Simulation summary

With r²SCAN, we obtain for a Zn atom (bonded to 4 O; 3.27 Å from the defect) at interstitial H (charge -1; as H on metal; nearest metals Zn at 1.7 Å, Zn at 1.8 Å, Zn at 2.8 Å, Zn at 3.3 Å and Zn at 3.4 Å) in amorphous gallium-zinc oxide (1:5 Ga:Zn) (remark: not checked against measurements; a learned potential made the glass; usually not the lowest form at this charge; without the cell's charged background, about 0.2 eV higher per unit of positive charge; with the core hole its sign may differ) an initial-state Zn 1s core-level binding energy shift relative to the Zn average in the defect-free film of -0.45 eV and an initial-state ΔBE(Zn 1s) vs. the same atom without the defect of -0.17 eV.